r2SCAN meta-GGA predicts that C on Si's site in β-Si3N4 in P63/m (net spin 1 μB at charge +1 and 0 μB at charge 0) (remark: one charge would lose its carrier to a band; this method missed its lab check) has an E(+/0) - E_VBM of 0.00 eV and a donor ionization energy (+/0) of 4.99 eV. HSE06 on r2SCAN geometries gives an extra rhodium atom in CH2-bridged organosilicate glass (SiCOH) with a CH2 bridge fraction of 0.25 (most stable site in each amorphous cell, cell-averaged) (remark: not checked against measurements; the glass is a bond-switching model) an E(2+/+) - E_VBM of 0.50 eV, an E(+/0) - E_VBM of 2.62 eV and an acceptor ionization energy (0/-) of 4.16 eV. HSE06 hybrid DFT predicts that Al on Si's site in ZrSiO4 in I41/amd (net spin 2 μB at charge +1 and 1 μB at charge 0) (remark: the same atoms are lower as another defect) has an E(+/0) - E_VBM of 0.21 eV and a donor ionization energy (+/0) of 6.25 eV. HSE06 hybrid DFT gives a Se substitutional neighboring a Cl interstitial in elemental silicon (Si) (most favourable atomic arrangement for each defect charge) an E(+/0) - E_VBM of 1.08 eV, a pressure dependence of the (+1/0) level above EV, d(ET − EV)/dP of -12 meV/GPa and a shift per unit pressure of the (+1/0) trap depth measured from the conduction band edge, EC − ET of -5 meV/GPa.